ordered BeTe0.5Se0.5 (space group I-42d) was studied in r2SCAN, where its bulk modulus equals 68 GPa.
Fe2Ru3Ge (space group R-3m) was studied in r2SCAN, where its bulk modulus equals 219 GPa.
Within r2SCAN, Sc2Au4ZnAl (space group Pmma) is found to have a bulk modulus of 127 GPa.
Within r2SCAN, BaNb5O8 (space group P4/m) is found to have a bulk modulus of 187 GPa.